formula & method & remark & σ(ΔE_rxn) over sites for filling V_O from ½N2 (q = 0 → -1, EF = EC) [eV] & σ(ΔE_rxn) over sites for filling V_O from ½N2 (q = +2 → -1, EF = EC) [eV] \\
\hline
N on O's site in amorphous Ga2O3 & HISS & a learned potential made the glass; not checked against measurements, and a related check on crystals missed & 0.45 & 0.81 \\